DFT results

r2SCAN+SOC gives TaNbPd10Ag4 [Cmmm, No. 65] (remark: doubtful: it includes the strain energy of another functional's geometry) a ΔE_f of -0.30 eV atom⁻¹.
rVV10 predicts that NbCr(110) surface [Pm-3m, No. 221] (t_film = 6.5 Å) has a surface energy of 2.83 J/m².
HSE06 hybrid DFT predicts that a neutral vacancy on the tellurium sublattice in HfSbTe [C2/m, No. 12] (30-atom host supercell, chemical potentials taken from the elemental phases) (remark: doubtful: it includes the strain energy of another functional's geometry) has a formation energy of 2.91 eV.
OFR2 predicts that zirconium-site antimony in B1 ZrC (sublattice concentration 1/16) has a substitution energy of 6.45 eV.